r2SCAN+U+V (U and V by linear response) predicts that FeCr3S6 [P-1] (element: Fe) has a largest magnetic moment on any atom calculated with r2SCAN+U+V of 3.78 μ_B.

r2SCAN+U+V (U and V by linear response) gives TlCoCl3 [Pnma] (element: Co) a largest magnetic moment on any atom calculated with r2SCAN+U+V of 2.73 μ_B.

r2SCAN+U+V (U and V by linear response) predicts that hexagonal RbVCl$_{3}$ [P6$_{3}$/mmc, #194] (element: V) has a largest magnetic moment on any atom calculated with r2SCAN+U+V of 2.52 μ_B.

r2SCAN+U+V (U and V by linear response) predicts that tetragonal LiNi$_{2}$F$_{5}$ [I4$_{1}$/amd, #141] (element: Ni) has a largest magnetic moment on any atom calculated with r2SCAN+U+V of 1.76 μ_B.